We ran r2SCAN and r2SCAN+rVV10 on BaAgScTe3 [P21/m] and found that its static dielectric constant κ is 16.6.
In experiments on Al(OH)3 (gibbsite, P21/c), the static permittivity is 7 (powder, commercial filler grade). When Al(OH)3 [P212121] is calculated with r2SCAN, the static dielectric constant κ is 6.5.
We ran r2SCAN on AgInGeS4 [I-4] and found that its static dielectric constant κ is 9.2.
In experiments on Cs2CO3 (P21/c), the static permittivity is 6.53 (291 K, at 0.2 MHz). We ran r2SCAN on Cs2CO3 [P21/c] and found that its static dielectric constant κ is 8.7.